Simulation summary

ωB97X-D3(BJ) run on gaseous MgI⁺, singlet, cation of: magnesium monoiodide finished: Hirshfeld charge on the Mg atom = 1.05 e, Hirshfeld charge on the I atom = -0.05 e